Simulation summary

## Cd6Zn2Se5Te3 (P3m1, #156)
PET-MAD-S 1.6 (machine-learned potential) results
elastic constant C44: 12.10 GPa
Poisson's ratio (Hill average): 0.346
longitudinal speed of sound in a polycrystal: 3.442 km/s
transverse speed of sound in a polycrystal: 1.668 km/s
elastic Debye temperature: 180.6 K

## CdAlAsTe (R3m), on the lattice of CdAlSbTe
DFT (PBEsol) results
elastic constant C44: 20.14 GPa
Poisson's ratio (Hill average): 0.204
longitudinal speed of sound in a polycrystal: 3.579 km/s
transverse speed of sound in a polycrystal: 2.182 km/s
elastic Debye temperature: 227.2 K